Computed values

Q: What does HSE06 ΔSCF on r²SCAN+rVV10 geometries give for a surface Ti atom (bonded to 5 O, and to O of the adsorbate; 1.6 Å below the adsorbate-free surface's top heavy atom) beside the adsorbed product of the step O-Ti(C5Me5)(OMe)2* + H2O → O-Ti(C5Me5)(OH)(OMe)* + MeOH (earlier: Ti(C5Me5)(OMe)3 binds at O-H and loses OMe as MeOH) on hydroxylated anatase TiO<sub>2</sub>(001) at a terminal OH coverage of 4.7 nm⁻² (coverage 0.78 per nm²) (remark: its lab check passed, but had no case like this; the real surface's full reconstruction is left out; the product may have lower forms; less sure, as electrons probably drifted into a level that the hole pulls down; less sure for a transition metal in a compound)?
A: The core-level Ti 2p3/2 binding-energy shift (relative to the substrate's own line) is 0.06 eV.

Q: What does PBEsol ΔSCF on r²SCAN+rVV10 geometries give for a surface Ti atom (bonded to 3 N, and to 2 F of the adsorbate; 1.0 Å above the adsorbate-free surface's top heavy atom) beside reacted ClF3 (split into ClF2 (on Ti) and F (on Ti)) on fully NH-covered TiN(111), with NH on the N sites that continue the bulk lattice (coverage 1.08 per nm²) (remark: its lab check passed, but had no case like this; an idealized termination; other products may be lower)?
A: The core-level Ti 2p3/2 binding-energy shift (relative to the substrate's own line) is 1.19 eV.